Q: What does Boltzmann equation in PET-MAD, on a structure that the potential relaxed and DFT didn't give for Cd2Sn2Bi3P (space group C2) (temperature: 300) (remark: without scattering by electrons; metallic, and in good metals electrons carry most of the heat; the lattice part leaves out scattering by electrons, so may be too high)?
A: The lattice thermal conductivity along b at 300 K by the Boltzmann equation in a learned potential is 1.82 W/(m K) and the lattice thermal conductivity along c at 300 K by the Boltzmann equation in a learned potential is 1.58 W/(m K).

Task: estimate the DFT-r2SCAN result for NaNb3Te4O16 (space group P2_1/m).
Answer: computed least direct gap 2.46 eV

Q: What does G₀W₀@r2SCAN, with spin-orbit coupling where it matters, averaged at 300 K, over all directions give for Ag2HgGeSeS3 (space group Cm)?
A: The mean hole mass by G0W0 is 0.807 mₑ.

Task: estimate the DFT-r2SCAN result for Sr2ZnAl (space group Amm2).
Answer: ratio of the second-greatest to the greatest of the three principal plasma energies 0.79, share of sunlight that a flat surface absorbs 46 %, transmittance of daylight through a film 10 nm thick 44 %, plasmonic quality −ε1/ε2 at 633 nm 0.49, reflectance at 633 nm 51 % and contrast of the reflectance between polarisations at 633 nm 32 points